Simulation summary

| compound | case | method | remark | result |
|---|---|---|---|---|
| near-interfacial V_O defect with one H atom added, a-SiO₂ on a-InGaZnO₄, model #2 | depth in a-InGaZnO₄ = 3.4 Å, relative to interface 2 | hybrid DFT (HSE06) | one site in one model; the passivant doesn't stay bonded at the defect; includes a wider rearrangement of the stack; not checked against measurements | E_bind of H (isolated-atom reference, positive = stable against loss of the atom), same charge +1 with and without the atom 3.70 eV; E_b(H) at E_F = E_C of a-InGaZnO₄ (vs. free H atom, E_b > 0 means bound) 3.13 eV |
| near-interfacial N_Si defect with H incorporated in SiO₂-on-Si(001) | 2.8 Å from interface 1 on the Si side | hybrid DFT (HSE06) | one site in one model; includes a wider rearrangement of the stack; not checked against measurements | E_bind of H (isolated-atom reference, positive = stable against loss of the atom), same charge 0 with and without the atom 3.16 eV; H detachment energy to a free atom (electron chemical potential at the Si valence band top, positive if bound) 3.09 eV; E_b vs. free H atom (E_F at Si midgap, positive if bound) 3.15 eV; E_bind (isolated H atom reference, E_F = E_CBM(Si), > 0 if bound) 2.59 eV |
| copper on the gallium site with added hydrogen near the interface of a-Al₂O₃ on a-InGaZnO₄ | depth in a-InGaZnO₄ = 1.9 Å, relative to interface 1 | DFT (r2SCAN) | one site in one model; not checked against measurements | E_bind of H (isolated-atom reference, positive = stable against loss of the atom), same charge 0 with and without the atom 4.25 eV; binding energy of H relative to a free H atom (positive if bound), Fermi level at midgap of amorphous InGaZnO₄ 4.25 eV |
| Zn vacancy with added H near the interface of amorphous Al₂O₃ on amorphous InGaZn₄O₇ | depth in a-InGaZn₄O₇ = 2.4 Å, relative to interface 1 | HISS | one site in one model; includes a wider rearrangement of the stack; not checked against measurements | E_bind of H (isolated-atom reference, positive = stable against loss of the atom), same charge 0 with and without the atom 5.64 eV; E_bind of H (isolated-atom reference, positive = stable against loss of the atom), E_F at the amorphous InGaZn₄O₇ VBM 7.21 eV; binding energy of H relative to a free H atom (positive if bound), Fermi level at midgap of amorphous InGaZn₄O₇ 4.62 eV; E_b(H) at E_F = E_C of a-InGaZn₄O₇ (vs. free H atom, E_b > 0 means bound) 2.92 eV |